DFT results

DD-PBE0 on HSE06 geometries run on tetragonal rutile SnO2, chromium-for-tin substitution, charge +1, spin 1/2, about D2h symmetry, nucleus: Sn with 6 O at 2.05 to 2.15 Å, 3.69 Å from the atom with the most spin, mean of 4 alike (remark: the ground state is unsure; the isotropic part lacks core polarization) finished: a_iso(¹¹⁹Sn) = -52.3 MHz, anisotropic ¹¹⁹Sn hyperfine coupling constant b (A∥ = a + 2b) = -1.72 MHz